Computed values

| crystal | space group | system | method | remark | result |
|---|---|---|---|---|---|
| reaction MoHCp2* → MoCp2* + H* on Si-terminated Mo3Si(110) | - | - | rev-vdW-DF2 | this method puts whole depositions too far uphill | reaction energy for separately adsorbed reactants and products 0.04 eV |
| tetragonal KNbO3(001) film (space group P4mm) between two short-circuited RuO2-terminated SrRuO3(001) electrodes | - | single-domain KO-terminated slab, 17 cation layers thick, cubic perovskite SrRuO3 constrained to the slab's in-plane lattice, abrupt contacts | r2SCAN+rVV10 | this method missed its lab check; sensitive to spin; includes any change in the interface's bonding | electron barrier change ΔΦn upon polarization switching (away from the electrode minus toward it) 0.86 eV; thick-film-scaled ΔΦB for electrons (P away from electrode − P toward electrode) 1.29 eV; λ_eff 0.151 Å |
| Ru(EtCp)2 adsorbed on bare amorphous InGaZnO4 | - | coverage 0.86 per nm², intact | r2SCAN+rVV10 | not checked against measurements; one small patch, and a learned potential made the glass; a bond of the surface opens | adsorption energy E_ads (negative = exothermic) -1.76 eV |
| amorphous oxide of In and Ga in the atomic ratio 1:5 | - | O atom (bonded to 2 In and 1 Ga; 2.99 Å from the defect) at interstitial H (charge +1; as a hydroxyl; nearest metals Ga at 2.4 Å, Ga at 2.5 Å, In at 2.5 Å, Ga at 2.8 Å and Ga at 2.9 Å) | LAK on r2SCAN geometries | such values missed their lab check; a learned potential made the glass | C_Q(¹⁷O) 3.84 MHz |
| gas-phase reaction CH3C(CH2)NCCH2 → CH2CCH2 + CH2CNH | - | - | ωB97M-V//PBE0-D3(BJ) | not checked against measurements | ΔH_rxn at 298 K 131.0 kJ/mol |
| SiMe4 adsorbed on Si(111), with one H on each top Si atom | - | adsorbed without dissociation, 0.87/nm² | r2SCAN+rVV10 | - | total Bader charge summed over the adsorbate atoms, net of nuclear charge -0.01 e; change in vacuum level on adsorption -0.05 eV |
| amorphous oxide of Ga and Zn in the atomic ratio 1:2 | - | O atom (bonded to 1 Ga and 2 Zn; 3.27 Å from the defect) at an O vacancy (charge +2; the missing O was bonded to 2 Ga and 2 Zn; nearest metals Ga at 2.1 Å, Zn at 2.4 Å, Zn at 2.8 Å, Ga at 3.0 Å and Zn at 3.4 Å) | DFT (r2SCAN) | not checked against measurements; a learned potential made the glass; includes a lasting rearrangement of the glass; without the cell's charged background, about 0.2 eV higher per unit of positive charge; with the core hole its sign may differ | O 1s binding energy shift in the initial-state approximation, relative to the O mean in the pristine film -0.33 eV; ΔEB(O 1s, initial state) with respect to the same site in the defect-free cell 0.16 eV |
| the gas-phase dissociation ZrOF → ZrF + O | - | - | PBE0-D3(BJ)//ωB97X-D3(BJ) | not checked against measurements; a ground state's spin is unsure | bond dissociation energy at 0 K 7.75 eV |
| the gas-phase dissociation IrS2⁺ (rearranged) → IrS⁺ + S | - | - | ωB97M-V//ωB97X-D3(BJ) | not checked against measurements; unsure, as CCSD(T) disagrees; a ground state's spin is unsure; spin-contaminated | D(0 K) 4.09 eV |
| bixbyite In2O3 | Ia-3 | vacancy on O's site, neutral, 1e20 defects/cm³, 300 K, relaxation-time approximation | r2SCAN + T-matrix and Boltzmann transport | this method missed its lab check; a lower structure may have been missed; this charge state may not be the stable one | phonon frequency f_50 at 50% of the accumulated κph 1.2 THz; phonon mean free path at 50% cumulative thermal conductivity 170 nm |
| nitrogen at the (001) twist boundary (Σ5) of fcc rhodium | - | interstitial solute, areal density 1.38 nm⁻² | PBEsol + Landauer transport | the same calculation in r2SCAN missed its lab check on pure metals' clean boundaries; may not be converged | ΔRA relative to the clean boundary 0.025 fΩ m²; area-specific resistance 0.446 fΩ m²; R̄ 51.3 %; G/A (Landauer) 1.151 ×10¹⁵ S/m² |
| ZrN | Fm-3m | free-standing 0.44 nm diameter [111] nanowire, 10 atoms per repeat, as Zr5N5 | DFT (r2SCAN) | - | fraction of bulk bonds broken in the ideal cut (bond cutoff 2.75 Å) 53 %; undercoordinated atom fraction (as cut, before relaxation) 100 % |
| bare Mo(110) | - | reaction Mo(CO)6 → Mo(CO)5* + CO* at a full inhibitor layer of 1,3-dimethylimidazol-2-ylidene (bound by IMe → C5H7N2* + ½ H2; 2.6 per nm²), less one molecule per cell,, 1.54 nm² cell, gas at 10 Pa | transition-state theory on rev-vdW-DF2//r2SCAN+rVV10 | not checked against measurements; from a constrained structure, not a true saddle; with estimated vibrations | log10 of the backward rate constant (s⁻¹) at 250 °C 9.5; log10 of the probability of reaction per gas-surface collision at 250 °C 0.0 |
| indium(III) nitride | P6_3mc | substitutional Se on the N site at the (10-10) IDB*, defect charge of +1 | PBEsol on r2SCAN geometries | not checked against measurements | segregation energy at the site closest to the fault plane (negative = bound) -0.005 eV; segregation energy at the lowest-energy site near the fault (negative = bound) -0.051 eV |
| the gas-phase dissociation nBuOH → CH3CH2CH2CH2O + H | - | parent molecule: 1-butanol | ωB97M-V//ωB97X-D3(BJ) | not checked against measurements | bond dissociation energy at 0 K 4.32 eV |
| β-gallium(III) oxide | C2/m | interstitial carbon atom, net spin moment: 1 μB for charge -1, 0 μB for charge -2 | HISS | such barriers missed their lab check, and real ones can be far lower | classical electron capture barrier at charge -1 from the configuration coordinate diagram 0.03 eV; electron capture barrier from Marcus theory (initial charge state -1) 0.03 eV |